Calculated properties

* cubic YSn$_{3}$: LAK (remark: doubtful) DOS within ~0.2 eV of E$_{F}$ 0.471 states/eV per atom, mean magnitude of the group velocity on the Fermi surface 7.675 10⁵ m/s
* PdCu$_{8}$ (space group I4/mmm), +1.2% uniaxial strain along [001]: MVS (remark: doubtful: the k-mesh, or the interpolation on it, may be too coarse) DOS within ~0.2 eV of E$_{F}$ 0.274 states/eV per atom
* W3Ru4Ti (space group I4/mmm): AM05 DOS within ~0.2 eV of E$_{F}$ 0.841 states/eV per atom
* Ti$_{2}$SnS$_{4}$Te$_{2}$ (space group Cm): MS-PBEl DOS within ~0.2 eV of E$_{F}$ 0.238 states/eV per atom
* LiYbAg$_{2}$Sb$_{2}$ (space group P$\bar{3}$m1), +1.5% biaxial strain in the (0001) plane: DFT-r2SCAN (remark: doubtful: the average over energy may be far from the value at the Fermi level itself, and can even change the other way) DOS within ~0.2 eV of E$_{F}$ 1.077 states/eV per atom
* NbMnFe (space group Imma), +1% uniaxial strain along [100]: DFT-r2SCAN DOS within ~0.2 eV of E$_{F}$ 1.211 states/eV per atom, strain energy E$_{s}$ 1.123 meV atom⁻¹, uniaxial stress (tension positive) 2.883 GPa
* BaTiSe3 (space group P63/mmc): DFT (LDA) (remark: doubtful) DOS within ~0.2 eV of E$_{F}$ 0.361 states/eV per atom
* Zr$_{2}$PdSi$_{2}$ (space group C2/m): DFT (LDA) DOS within ~0.2 eV of E$_{F}$ 0.452 states/eV per atom
* Rb$_{2}$Sc$_{2}$Bi$_{2}$Se (space group I4/mmm): DFT-PBEsol DOS within ~0.2 eV of E$_{F}$ 0.280 states/eV per atom
* Co$_{2}$NiAl (space group Fm$\bar{3}$m), +0.8% uniaxial strain along [111]: SCAN DOS within ~0.2 eV of E$_{F}$ 0.341 states/eV per atom, mean magnitude of the group velocity on the Fermi surface 4.875 10⁵ m/s, spin polarization near the Fermi level 15.60 %, maximum site-projected spin moment 1.247 μ_B
* HfNb$_{4}$ (space group C2/m): vdW-DF2 DOS within ~0.2 eV of E$_{F}$ 1.553 states/eV per atom
* CrNi3 (space group Pmmm), +1.5% biaxial strain in the (001) plane: DFT-PBEsol (remark: doubtful: the cells may be in different spin or electronic states, so their differences needn't come from the stated change) DOS within ~0.2 eV of E$_{F}$ 1.309 states/eV per atom
* Ta$_{8}$Co (space group I4/mmm): DFT (LDA) DOS within ~0.2 eV of E$_{F}$ 0.899 states/eV per atom
* SbSe2 (space group P63/mmc): HSE06+D3(BJ) DOS within ~0.2 eV of E$_{F}$ 0.426 states/eV per atom
* MnRu$_{3}$ (space group Pmmn): DFT-PBEsol DOS within ~0.2 eV of E$_{F}$ 0.918 states/eV per atom
* BaZnCd$_{6}$ (space group P4/mmm): DFT-r2SCAN DOS within ~0.2 eV of E$_{F}$ 0.458 states/eV per atom
* PdSn (space group Pnma), +1.6% uniaxial strain along [010], other dimensions held: DFT-PBEsol DOS within ~0.2 eV of E$_{F}$ 0.243 states/eV per atom
* rocksalt gallium monotelluride: vdW-DF3-opt1 DOS within ~0.2 eV of E$_{F}$ 0.406 states/eV per atom, mean magnitude of the group velocity on the Fermi surface 11.29 10⁵ m/s
* CdSnSTe (space group I$\bar{4}$m2): HSE03 DOS within ~0.2 eV of E$_{F}$ 0.149 states/eV per atom
* SrNiPb$_{2}$ (space group Cmcm): TM DOS within ~0.2 eV of E$_{F}$ 0.614 states/eV per atom
* ordered Hf$_{0.5}$Ti$_{0.5}$PdGe$_{2}$ (space group P4mm): DFT (LDA) DOS within ~0.2 eV of E$_{F}$ 0.606 states/eV per atom
* Pt$_{3}$Al (space group Pm$\bar{3}$m), +2% biaxial strain in the (111) plane: LAK DOS within ~0.2 eV of E$_{F}$ 0.692 states/eV per atom, mean magnitude of the group velocity on the Fermi surface 3.907 10⁵ m/s, strain energy E$_{s}$ 12.11 meV atom⁻¹, average of the two in-plane principal stresses (tension taken as positive) 6.173 GPa
* YSc$_{2}$InN (space group P4/mmm), -1.5% biaxial strain in the (100) plane: DFT (LDA) DOS within ~0.2 eV of E$_{F}$ 0.459 states/eV per atom
* TaPdHg$_{2}$ (space group P4/mmm): AM05 DOS within ~0.2 eV of E$_{F}$ 1.032 states/eV per atom, mean magnitude of the group velocity on the Fermi surface 3.235 10⁵ m/s
* Hg$_{2}$PoTe (space group P4/mmm), +3% uniaxial strain along [110]: MS-B86bl DOS within ~0.2 eV of E$_{F}$ 0.581 states/eV per atom, mean magnitude of the group velocity on the Fermi surface 8.228 10⁵ m/s, uniaxial stress (tension positive) 1.892 GPa
* Nb4AgAlC2 (space group P-6m2): optB88-vdW DOS within ~0.2 eV of E$_{F}$ 0.477 states/eV per atom
* ordered InP$_{0.25}$Sb$_{0.75}$ (space group I222): DFT-PBEsol DOS within ~0.2 eV of E$_{F}$ 0.401 states/eV per atom
* BaPbIrGe$_{2}$ (space group I4mm): r2SCAN+rVV10 DOS within ~0.2 eV of E$_{F}$ 0.335 states/eV per atom
* NiAs-type scandium monotelluride (space group P6$_{3}$/mmc), -2.4% uniaxial strain along [11-20], other dimensions held: DFT (LDA) DOS within ~0.2 eV of E$_{F}$ 0.849 states/eV per atom
* Pd$_{4}$Ag (space group R$\bar{3}$m): DFT-r2SCAN DOS within ~0.2 eV of E$_{F}$ 1.551 states/eV per atom
* Ag$_{5}$Pd$_{3}$Al (space group Imm2), +2.4% biaxial strain in the (010) plane: DFT (LDA) DOS within ~0.2 eV of E$_{F}$ 0.311 states/eV per atom
* Zr$_{4}$NiPtGe$_{2}$Si$_{2}$ (space group Cm): DFT (LDA) DOS within ~0.2 eV of E$_{F}$ 0.498 states/eV per atom